Computed values

With r2SCAN-D4/SMD//B3LYP-D4, we obtain for the aqueous oxidation of the Si-Sb bond of SiH2(OH)-SbH2 (a cluster model of antimony-doped silicon) by peracetic acid with HF (concerted oxidation pathway, 3 extra explicit waters, 1 mol L⁻¹ pre-associated etchant) (remark: this method missed its lab check) a G(reactant complex) − G(separated reactants) at 25 °C of 16.8 kJ/mol, a Gibbs free energy of activation from the separated reactants, Si–O and Sb–O forming, Si–Sb and O–O breaking, 5 H transferred, T = 25 °C of 57.4 kJ/mol and a Gibbs energy ΔG of the post-reactive complex relative to the reactants at infinite separation (25 °C) of -422.8 kJ/mol.
With PBEsol on HSE06 geometries, we obtain for the Ga–Cl complex (Ga_Al–Cl_O) in sapphire (Al2O3) (charge +2, spin 1/2, about C1 symmetry, nucleus: Al with 6 O at 1.83 to 1.98 Å, 1.94 Å from the atom with the most spin) (remark: the sign means little, as η is near 1) a ²⁷Al nuclear quadrupole coupling constant (NQCC) of 2.12 MHz.
Calculations on the Sc–Mn complex (Sc_Ga–Mn_Ga) in gallium nitride (GaN) (charge 0, spin 2, about Cs symmetry, nucleus: Ga with 4 N at 1.93 to 1.96 Å, 3.22 Å from the atom with the most spin, mean of 2 alike) with HSE06 yield a nuclear quadrupole coupling constant (NQCC) of gallium-69 of -7.07 MHz, a quadrupole asymmetry parameter of 0.25, a spin-up minus spin-down electron count in the atom's Voronoi cell of 0.011 electrons, a spin-up minus spin-down s occupation in the atom's PAW sphere of 0.004 electrons, a l = 1 component of the spin population in the atom's PAW sphere of 0.009 electrons and an atomic d spin population ρd (PAW sphere) of 0.001 electrons.
Calculations on zirconium in place of an titanium atom in amorphous Ti35Al15N50 (avg. over sites) with r2SCAN (remark: a learned potential made the glass) yield a q_Bader(Zr) of 2.00 e, a Zr Bader volume of 12.8 Å³, a magnetic moment of Zr of 0 Bohr magnetons and a NN distance around Zr of 2.10 Å.
Calculations on one impact of a neutral 25 eV Ar atom on NH2/NH-bearing β-Si3N4(0001) (6.0 and 6.0 per nm² respectively) after 6.0 exchanges per nm² of NH2 for Cl (normal incidence, impact parameter 0.08 Å to H (0.7 Å above the top) and 0.49 Å to N (0.1 Å below the top), slab at 0 K) with r2SCAN molecular dynamics (remark: one trajectory, not a mean) yield a maximum depth d_max of Ar below the topmost host atom (negative above it) of -0.19 Å, a projectile–Cl distance of closest approach of 2.40 Å, a projectile–H distance of closest approach of 1.42 Å, a projectile–N distance of closest approach of 1.85 Å, a projectile–Si distance of closest approach of 2.36 Å and a highest recoil energy among the slab's silicon atoms of 1.63 eV.
With harmonic transition-state theory on RPBE//rev-vdW-DF2, we obtain for the reaction Rh(CH2CHCH2)(CO)2* → Rh(CO)2* + CH2CHCH2* on Si-terminated MnP-type RhSi(011) (axes b < a < c) precovered with 7.6 I per nm² (periodic surface cell of 1.58 square nanometres) (remark: the surface itself rearranges; the layer rearranges into a higher form than its reference, and a lower one may exist; only an estimate, as no saddle converged; may be too fast, as any rise to the separated fragments isn't counted) a base-10 logarithm of the reaction probability per incident gas molecule at 300 °C, if not blocked by the layer of -47.0.
Calculations on a surface Zr atom (bonded to 6 O, and to Cl of the adsorbate; 1.3 Å below the adsorbate-free surface's top heavy atom; one of 2 alike) beside intact adsorbed BCl3 on clean (-111) face of ZrO2 in the monoclinic phase (coverage 0.75 × 10¹⁴ cm⁻²) with HSE06 ΔSCF on r2SCAN+rVV10 geometries (remark: its lab check passed, but had no case like this; its calibration, in a metal, may not carry over; less sure for a transition metal in a compound) yield a Zr 3d5/2 core ionization energy (relative to the vacuum level of the surface with no adsorbate, calibrated using one experimental peak) of 186.85 eV.
Calculations on interstitial Mo in 4H-SiC (space group No. 186) (4H polytype, charge +2, spin 1, about Cs symmetry, nucleus: Si with 4 C at 1.77 to 2.07 Å and 1 Mo at 2.20 Å, 2.2 Å from the atom with the most spin) with DD-PBE0 on HSE06 geometries (remark: the ground state is unsure; the isotropic part lacks core polarization) yield an isotropic hyperfine constant a(²⁹Si) of 11.2 MHz and an anisotropic part b of the silicon-29 hyperfine interaction (where A∥ = a + 2b) of -0.76 MHz.